Calculated properties

formula & system & functional & remark & energy of molecular adsorption, with negative values meaning bound [eV] \\
\hline
amorphous SiO$_2$ with an OH density of 4.1 per nm², holding the product of O-H* + MoOCl$_4$ → O-MoOCl$_3$* + HCl & H2 adsorbed, 1.45 nm² periodic slab model & HSE06-D3(BJ)//r²SCAN+rVV10 & not checked against measurements; one patch of a glass that a learned potential made; the slab has a lower form & -0.04 \\